DFT results

| compound | symmetry | system | functional | remark | result |
|---|---|---|---|---|---|
| Al3NPAs | P1 | - | HISS | - | calculated widest gap near the Fermi level 0.611 eV; calculated gap between filled and empty levels 0.611 eV |
| NbMo2TiSe8 | Pmm2 | neutral selenium-site vacancy (next to 2 Mo and 1 Ti), supercell size: 24 atoms | r2SCAN+rVV10 | - | mean outward shift of the defect site's first shell of neighbours 0.213 Å; largest shift of a host atom 0.562 Å |
| SnAg2SrS3Se | P1 | neutral sulfur interstitial, 32-atom cell, chemical potentials of the pure elements | HSE06 | doubtful: it includes the strain energy of another functional's geometry | formation energy 1.1 eV |
| Sn3Ni12Sb | P4/mmm | - | SOGGA | doubtful: it includes the strain energy of another functional's geometry | formation energy -0.3 eV per atom |
| Cu3ZnO4 | Pm-3m | - | SevenNet-l3i5 (machine-learned potential) | - | shear modulus (Hill average) 48.27 GPa; Young's modulus (Hill average) 132.2 GPa; highest zone-centre vibration of the computed cell 458.8 cm⁻¹; Poisson's ratio (Hill average) 0.369; longitudinal speed of sound in a polycrystal 5.809 km/s; transverse speed of sound in a polycrystal 2.647 km/s |
| In2FeY6 | P-62m | neutral yttrium-site vacancy (14-fold site), supercell size: 27 atoms | PBEsol | - | largest shift of a host atom 1.151 Å |
| Sn4Zn3AgCa2 | C222 | bismuth at the tin position (site 3 of 3), 1/12 substitution | HSE06 | - | density of states within about 0.4 eV of the Fermi level 0.186 states/eV per atom |
| Ga3In5P4As4 | Cm | - | HSE06 | - | calculated widest gap near the Fermi level 1.082 eV; calculated gap between filled and empty levels 1.082 eV |